DFT results

pristine Cu(111), surface Cu atom (bonded to 9 Cu, and to Si of the adsorbate; level with the adsorbate-free surface's top heavy atom; one of 2 alike) beside the adsorbed product of the step SiH2Cl* → SiH2* + Cl* (earlier: SiH2Cl2 dissociates at its bond to Cl), adsorbed at a surface density of 1.14 × 10¹⁴ per cm² / r²SCAN on r²SCAN+rVV10 geometries (remark: the product may have lower forms) / Cu Bader charge (ground state) -0.12 e / final-state Bader charge of Cu, including the core-hole charge 0.40 e / range of initial-state Cu 2p3/2 core-level shifts among like atoms (max − min) 0.16 eV